| crystal | system | functional | remark | charge state with minimum formation energy at the Si0.75Ge0.25 VBM [e] | lowest-energy charge state with the Fermi level at the Si0.75Ge0.25 CBM [e] |
|---|---|---|---|---|---|
| a Ge vacancy near the interface of pseudomorphic Si0.75Ge0.25 on Si(001) | 4.9 Å into the Si0.75Ge0.25 from interface 1, at a site bonded to 1 Ge + 3 Si | HISS | one site in one model; shallow levels aren't counted | 1 | -2 |